First-principles data

NiAl [Pm-3m, No. 221], freestanding 0.72 nm thick membrane with (100) surface orientation, made, 5-atomic-layer slab, Al termination on both surfaces, ordered F overlayer adsorbed on the upper one at a coverage of 6.1 atoms/nm², 300 K, current ∥ [010] by RPBE on rescaled r²SCAN geometries (remark: not checked against measurements) → ballistic conductance per width (Fermi level shifted by -0.2 eV) 8.69 G₀/nm, ballistic conductance per width (Fermi level shifted by -0.1 eV) 8.23 G₀/nm, ballistic conductance per width (Fermi level shifted by +0.1 eV) 8.15 G₀/nm, ballistic conductance per width (Fermi level shifted by +0.2 eV) 8.80 G₀/nm
Al$_{3}$Ti [I4/mmm, No. 139], freestanding 0.64 nm thick membrane with (001) surface orientation, made, D022 structure, 3 atomic layers, both faces Al-terminated, 300 K, current along [010] by r2SCAN meta-GGA (remark: not checked against measurements) → ballistic conductance per width (Fermi level shifted by -0.2 eV) 2.83 G₀/nm, ballistic conductance per width (Fermi level shifted by -0.1 eV) 3.97 G₀/nm, ballistic conductance per width (Fermi level shifted by +0.1 eV) 6.21 G₀/nm, ballistic conductance per width (Fermi level shifted by +0.2 eV) 6.00 G₀/nm
Ir [Fm-3m], free-standing 0.68 nm thick (110) film, 5 atomic layers, with 9.5 Cl atoms/nm² adsorbed in an ordered layer on the top face, 300 K, current along [1-10] by RPBE on rescaled r²SCAN geometries (remark: not checked against measurements; functionals differ widely on its moments; the adsorbed atoms are so close that they probably repel and overlap) → ballistic conductance per width (Fermi level shifted by -0.2 eV) 11.9 G₀/nm, ballistic conductance per width (Fermi level shifted by -0.1 eV) 12.6 G₀/nm, ballistic conductance per width (Fermi level shifted by +0.1 eV) 14.1 G₀/nm, ballistic conductance per width (Fermi level shifted by +0.2 eV) 12.4 G₀/nm
Pt [Fm-3m, No. 225], freestanding 0.23 nm thick membrane with (111) surface orientation, made, 1 atom thick, at 300 K, current in the [1-21] direction by RPBE on rescaled PBEsol geometries (remark: not checked against measurements) → ballistic conductance per width (Fermi level shifted by -0.2 eV) 10.1 G₀/nm, ballistic conductance per width (Fermi level shifted by -0.1 eV) 8.16 G₀/nm, ballistic conductance per width (Fermi level shifted by +0.1 eV) 6.65 G₀/nm, ballistic conductance per width (Fermi level shifted by +0.2 eV) 6.10 G₀/nm
TaN [P-6m2, No. 187], freestanding 1.78 nm thick membrane with (10-10) surface orientation, made, 14 atomic layers thick, inequivalent surfaces, Ta termination on top, current in the [0001] direction at 300 K by r2SCAN meta-GGA (remark: not checked against measurements) → ballistic conductance per width 7.04 G₀/nm, ballistic conductance per cross-sectional area 0.306 ×10¹⁵ S/m², ratio to the bulk's ballistic conductance per area 13.0, ratio to the bulk's conductivity (at the same constant relaxation time) 12.4
Ag [Fm-3m], free-standing 4.98 nm thick (111) film, 21 atomic layers, 300 K, current along [10-1] by r2SCAN meta-GGA (remark: not checked against measurements) → ballistic conductance per width 57.4 G₀/nm, ballistic conductance per cross-sectional area 0.893 ×10¹⁵ S/m², ratio to the bulk's ballistic conductance per area 0.984, ratio to the bulk's conductivity (at the same constant relaxation time) 0.945
Cu [Fm-3m, No. 225], freestanding 0.89 nm thick membrane with (100) surface orientation, made, 5-atomic-layer film with current flowing along [001] at 300 K by RPBE on rescaled r²SCAN geometries (remark: not checked against measurements) → ballistic conductance per width 11.5 G₀/nm, ballistic conductance per cross-sectional area 0.967 ×10¹⁵ S/m², ratio to the bulk's ballistic conductance per area 0.920, ratio to the bulk's conductivity (at the same constant relaxation time) 0.884
Ru [P6$_{3}$/mmc, No. 194], freestanding 0.47 nm thick membrane with (10-10) surface orientation, made, 4 atomic layers thick, both Ru surface layers 0.78 Å above the subsurface layer as cut, current in the [0001] direction at 300 K by r2SCAN meta-GGA (remark: not checked against measurements) → ballistic conductance per width 11.7 G₀/nm, ballistic conductance per cross-sectional area 1.94 ×10¹⁵ S/m², ratio to the bulk's ballistic conductance per area 1.15, ratio to the bulk's conductivity (at the same constant relaxation time) 0.755
RhAl [Pm-3m, No. 221], freestanding 0.74 nm thick membrane with (100) surface orientation, made, thickness 5 atomic layers, two Al-terminated surfaces, T = 300 K, I ∥ [011] by r2SCAN meta-GGA (remark: not checked against measurements; magnetic here, unlike the bulk, perhaps spuriously; functionals differ widely on its moments) → ballistic conductance per width 6.50 G₀/nm, ballistic conductance per cross-sectional area 0.677 ×10¹⁵ S/m², ratio to the bulk's ballistic conductance per area 1.64, ratio to the bulk's conductivity (at the same constant relaxation time) 0.964, share of the ballistic conductance in the better-conducting spin channel 50 %
IrAl [Pm-3m, No. 221], freestanding 1.82 nm thick membrane with (111) surface orientation, made, thickness 21 atomic layers, two Al-terminated surfaces, T = 300 K, I ∥ [1-21] by r2SCAN meta-GGA (remark: not checked against measurements) → ballistic conductance per width (Fermi level shifted by -0.2 eV) 11.3 G₀/nm, ballistic conductance per width (Fermi level shifted by -0.1 eV) 9.54 G₀/nm, ballistic conductance per width (Fermi level shifted by +0.1 eV) 7.98 G₀/nm, ballistic conductance per width (Fermi level shifted by +0.2 eV) 6.91 G₀/nm
Al$_{3}$Sc [Pm-3m, No. 221], freestanding 1.18 nm thick membrane with (111) surface orientation, made, slab of 5 atomic layers, ordered H adlayer (3.5 atoms/nm²) on the top surface, 300 K, transport along [1-21] by PBEsol on rescaled r²SCAN geometries (remark: not checked against measurements) → ballistic conductance per width 4.85 G₀/nm, ballistic conductance per cross-sectional area 0.319 ×10¹⁵ S/m², ratio to the bulk's ballistic conductance per area 0.564, ratio to the bulk's conductivity (at the same constant relaxation time) 0.292, ratio to the clean film's ballistic conductance (along the same crystal direction) 0.915
MoSi$_{2}$ [I4/mmm, No. 139], freestanding 1.81 nm thick membrane with (110) surface orientation, made, 8-atomic-layer film with current flowing along [1-1-1] at 300 K by PBEsol + non-self-consistent spin-orbit coupling on rescaled r²SCAN geometries (remark: not checked against measurements) → ballistic conductance per width 6.87 G₀/nm, ballistic conductance per cross-sectional area 0.294 ×10¹⁵ S/m², ratio to the bulk's ballistic conductance per area 1.90, ratio to the bulk's conductivity (at the same constant relaxation time) 1.04
Al [Fm-3m, No. 225], freestanding 1.79 nm thick membrane with (100) surface orientation, made, 9-atomic-layer film with current flowing along [011] at 300 K by PBEsol on rescaled r²SCAN geometries (remark: not checked against measurements) → ballistic conductance per width (Fermi level shifted by -0.2 eV) 31.2 G₀/nm, ballistic conductance per width (Fermi level shifted by -0.1 eV) 31.7 G₀/nm, ballistic conductance per width (Fermi level shifted by +0.1 eV) 33.4 G₀/nm, ballistic conductance per width (Fermi level shifted by +0.2 eV) 34.0 G₀/nm
NbP [I4$_{1}$md, No. 109], freestanding 1.09 nm thick membrane with (112) surface orientation, made, 10 atomic layers thick, inequivalent surfaces, Nb termination on top, current in the [1-10] direction at 300 K by r2SCAN meta-GGA (remark: not checked against measurements; magnetic here, unlike the bulk, perhaps spuriously; functionals differ widely on its moments) → ballistic conductance per width 2.44 G₀/nm, ballistic conductance per cross-sectional area 0.173 ×10¹⁵ S/m², ratio to the bulk's ballistic conductance per area 2.61, ratio to the bulk's conductivity (at the same constant relaxation time) 0.746, share of the ballistic conductance in the majority spin channel 61 %
WSi2 [I4/mmm], free-standing 1.19 nm thick (101) film, 12 atomic layers, both faces Si-terminated and cut 0.99 Å above the next W layer, 300 K, current along [1-1-1] by r2SCAN meta-GGA (remark: not checked against measurements) → ballistic conductance per width 6.71 G₀/nm, ballistic conductance per cross-sectional area 0.437 ×10¹⁵ S/m², ratio to the bulk's ballistic conductance per area 2.87, ratio to the bulk's conductivity (at the same constant relaxation time) 1.34
PtAl [P2$_{1}$3, No. 198], freestanding 2.19 nm thick membrane with (100) surface orientation, made, slab of 18 atomic layers ending in Al/Pt on each side, both truncated 0.92 Å above the next Al/Pt plane, 300 K, current flow along the in-plane <100> axis of higher conductance by r2SCAN meta-GGA (remark: not checked against measurements) → ballistic conductance per width (Fermi level shifted by -0.2 eV) 6.90 G₀/nm, ballistic conductance per width (Fermi level shifted by -0.1 eV) 6.11 G₀/nm, ballistic conductance per width (Fermi level shifted by +0.1 eV) 5.20 G₀/nm, ballistic conductance per width (Fermi level shifted by +0.2 eV) 5.93 G₀/nm
Ni$_{2}$Si [Pnma, No. 62], freestanding 0.35 nm thick membrane with (001) surface orientation, made, 6 atomic planes, Ni termination top and bottom, bulk-truncated d$_{12}$(Ni–Si) = 0.64 Å, 300 K, I ∥ [010] by r2SCAN meta-GGA (remark: not checked against measurements) → ballistic conductance per width (Fermi level shifted by -0.2 eV) 4.36 G₀/nm, ballistic conductance per width (Fermi level shifted by -0.1 eV) 5.34 G₀/nm, ballistic conductance per width (Fermi level shifted by +0.1 eV) 5.37 G₀/nm, ballistic conductance per width (Fermi level shifted by +0.2 eV) 5.35 G₀/nm
Au [Fm-3m, No. 225], freestanding 4.05 nm thick membrane with (111) surface orientation, made, 17-atomic-layer film with current flowing along [10-1] at 300 K by r2SCAN meta-GGA (remark: not checked against measurements) → ballistic conductance per width 46.5 G₀/nm, ballistic conductance per cross-sectional area 0.890 ×10¹⁵ S/m², ratio to the bulk's ballistic conductance per area 0.986, ratio to the bulk's conductivity (at the same constant relaxation time) 0.946
RuSi [Pm-3m, No. 221], freestanding 0.42 nm thick membrane with (111) surface orientation, made, thickness 5 atomic layers, two Si-terminated surfaces, T = 300 K, I ∥ [10-1] by r2SCAN meta-GGA (remark: not checked against measurements) → ballistic conductance per width (Fermi level shifted by -0.2 eV) 3.97 G₀/nm, ballistic conductance per width (Fermi level shifted by -0.1 eV) 4.24 G₀/nm, ballistic conductance per width (Fermi level shifted by +0.1 eV) 5.07 G₀/nm, ballistic conductance per width (Fermi level shifted by +0.2 eV) 4.35 G₀/nm
Rh [Fm-3m, No. 225], freestanding 0.67 nm thick membrane with (110) surface orientation, made, slab of 5 atomic layers, ordered Cl adlayer (9.8 atoms/nm²) on the top surface, 300 K, transport along [1-10] by RPBE on rescaled r²SCAN geometries (remark: not checked against measurements; functionals differ widely on its moments; the adsorbed atoms are so close that they probably repel and overlap) → ballistic conductance per width (Fermi level shifted by -0.2 eV) 13.6 G₀/nm, ballistic conductance per width (Fermi level shifted by -0.1 eV) 13.8 G₀/nm, ballistic conductance per width (Fermi level shifted by +0.1 eV) 15.2 G₀/nm, ballistic conductance per width (Fermi level shifted by +0.2 eV) 15.2 G₀/nm
NiSi [Pnma, No. 62], freestanding 0.77 nm thick membrane with (100) surface orientation, made, 12 atomic planes, both sides ending in Si 0.87 Å above the adjacent Ni plane as cut, ordered O overlayer adsorbed on the upper side at 5.4 atoms nm⁻², current in the [001] direction at 300 K by PBEsol on rescaled r²SCAN geometries (remark: not checked against measurements) → ballistic conductance per width (Fermi level shifted by -0.2 eV) 2.90 G₀/nm, ballistic conductance per width (Fermi level shifted by -0.1 eV) 3.44 G₀/nm, ballistic conductance per width (Fermi level shifted by +0.1 eV) 3.07 G₀/nm, ballistic conductance per width (Fermi level shifted by +0.2 eV) 3.17 G₀/nm
TiSi$_{2}$ [Cmcm, No. 63], freestanding 0.46 nm thick membrane with (110) surface orientation, made, 8 atomic layers, symmetric Si termination, as-cut d$_{12}$ = 0.40 Å to the subsurface Si layer, T = 300 K, I ∥ [1-10] by RPBE on rescaled r²SCAN geometries (remark: not checked against measurements) → ballistic conductance per width (Fermi level shifted by -0.2 eV) 1.92 G₀/nm, ballistic conductance per width (Fermi level shifted by -0.1 eV) 2.97 G₀/nm, ballistic conductance per width (Fermi level shifted by +0.1 eV) 3.94 G₀/nm, ballistic conductance per width (Fermi level shifted by +0.2 eV) 3.01 G₀/nm
MoP [P-6m2, No. 187], freestanding 1.43 nm thick membrane with (0001) surface orientation, made, thickness 9 atomic layers, two Mo-terminated surfaces, T = 300 K, I ∥ [11-20] by r2SCAN meta-GGA (remark: not checked against measurements) → ballistic conductance per width (Fermi level shifted by -0.2 eV) 12.9 G₀/nm, ballistic conductance per width (Fermi level shifted by -0.1 eV) 11.0 G₀/nm, ballistic conductance per width (Fermi level shifted by +0.1 eV) 9.11 G₀/nm, ballistic conductance per width (Fermi level shifted by +0.2 eV) 10.1 G₀/nm
CoSi$_{2}$ [Fm-3m, No. 225], freestanding 0.61 nm thick membrane with (111) surface orientation, made, 6 atomic planes, Si termination top and bottom, bulk-truncated d$_{12}$(Si–Co) = 0.77 Å, 300 K, I ∥ [1-21] by RPBE on rescaled r²SCAN geometries (remark: not checked against measurements) → ballistic conductance per width (Fermi level shifted by -0.2 eV) 9.70 G₀/nm, ballistic conductance per width (Fermi level shifted by -0.1 eV) 8.93 G₀/nm, ballistic conductance per width (Fermi level shifted by +0.1 eV) 7.09 G₀/nm, ballistic conductance per width (Fermi level shifted by +0.2 eV) 6.10 G₀/nm
Os [P63/mmc], free-standing 4.97 nm thick (0001) film, 23 atomic layers, 300 K, current along [1-100] by RPBE on rescaled r²SCAN geometries (remark: not checked against measurements) → ballistic conductance per width (Fermi level shifted by -0.2 eV) 74.7 G₀/nm, ballistic conductance per width (Fermi level shifted by -0.1 eV) 74.0 G₀/nm, ballistic conductance per width (Fermi level shifted by +0.1 eV) 76.2 G₀/nm, ballistic conductance per width (Fermi level shifted by +0.2 eV) 76.1 G₀/nm
CuAl$_{2}$ [I4/mcm, No. 140], freestanding 1.84 nm thick membrane with (110) surface orientation, made, 17-layer slab, Al-terminated on both sides, outermost Al–Al interlayer spacing 1.35 Å before relaxation, ordered F adlayer on the top surface at 4.9 atoms/nm², transport along [001] at 300 K by RPBE on rescaled r²SCAN geometries (remark: not checked against measurements) → ballistic conductance per width (Fermi level shifted by -0.2 eV) 15.6 G₀/nm, ballistic conductance per width (Fermi level shifted by -0.1 eV) 15.2 G₀/nm, ballistic conductance per width (Fermi level shifted by +0.1 eV) 16.1 G₀/nm, ballistic conductance per width (Fermi level shifted by +0.2 eV) 15.1 G₀/nm
ZrN [Fm-3m, No. 225], freestanding 1.15 nm thick membrane with (100) surface orientation, made, 5-atomic-layer film with current flowing along [001] at 300 K by RPBE on rescaled r²SCAN geometries (remark: not checked against measurements) → ballistic conductance per width 14.0 G₀/nm, ballistic conductance per cross-sectional area 0.943 ×10¹⁵ S/m², ratio to the bulk's ballistic conductance per area 0.915, ratio to the bulk's conductivity (at the same constant relaxation time) 0.801
Co [Fm-3m, No. 225], freestanding 1.21 nm thick membrane with (100) surface orientation, made, 7-atomic-layer film with current flowing along [001] at 300 K by DFT (PBEsol) (remark: not checked against measurements) → ballistic conductance per width (Fermi level shifted by -0.2 eV) 23.9 G₀/nm, ballistic conductance per width (Fermi level shifted by -0.1 eV) 23.5 G₀/nm, ballistic conductance per width (Fermi level shifted by +0.1 eV) 22.5 G₀/nm, ballistic conductance per width (Fermi level shifted by +0.2 eV) 24.4 G₀/nm
CoSi [P2$_{1}$3, No. 198], freestanding 0.51 nm thick membrane with (111) surface orientation, made, Co-terminated upper face with the next Si layer 0.71 Å below the cut, dissimilar lower face, 8 atomic layers, I ∥ [1-21] at 300 K by r2SCAN meta-GGA (remark: not checked against measurements; a lower magnetic state may have been missed; magnetic here, unlike the bulk, perhaps spuriously; functionals differ widely on its moments) → ballistic conductance per width 1.49 G₀/nm, ballistic conductance per cross-sectional area 0.228 ×10¹⁵ S/m², ratio to the bulk's ballistic conductance per area 3.43, ratio to the bulk's conductivity (at the same constant relaxation time) 6.14, share of the ballistic conductance in the majority spin channel 100 %
NiSi$_{2}$ [Fm-3m, No. 225], freestanding 1.55 nm thick membrane with (111) surface orientation, made, 15 atomic planes, Si termination top and bottom, bulk-truncated d$_{12}$(Si–Ni) = 0.78 Å, 300 K, I ∥ [10-1] by RPBE on rescaled r²SCAN geometries (remark: not checked against measurements) → ballistic conductance per width (Fermi level shifted by -0.2 eV) 8.49 G₀/nm, ballistic conductance per width (Fermi level shifted by -0.1 eV) 9.45 G₀/nm, ballistic conductance per width (Fermi level shifted by +0.1 eV) 10.6 G₀/nm, ballistic conductance per width (Fermi level shifted by +0.2 eV) 10.8 G₀/nm
NbAs [I4$_{1}$md, No. 109], freestanding 1.13 nm thick membrane with (112) surface orientation, made, 10 atomic layers thick, inequivalent surfaces, Nb termination on top, current in the [1-10] direction at 300 K by r2SCAN meta-GGA (remark: not checked against measurements; magnetic here, unlike the bulk, perhaps spuriously; functionals differ widely on its moments; very sensitive to the Fermi level) → ballistic conductance per width (Fermi level shifted by -0.2 eV) 2.14 G₀/nm, ballistic conductance per width (Fermi level shifted by -0.1 eV) 0.855 G₀/nm, ballistic conductance per width (Fermi level shifted by +0.1 eV) 1.47 G₀/nm, ballistic conductance per width (Fermi level shifted by +0.2 eV) 2.33 G₀/nm
Mo [Im-3m, No. 229], freestanding 1.42 nm thick membrane with (100) surface orientation, made, 9-atomic-layer film with current flowing along [001] at 300 K by r2SCAN meta-GGA (remark: not checked against measurements) → ballistic conductance per width 17.9 G₀/nm, ballistic conductance per cross-sectional area 0.980 ×10¹⁵ S/m², ratio to the bulk's ballistic conductance per area 0.796, ratio to the bulk's conductivity (at the same constant relaxation time) 0.440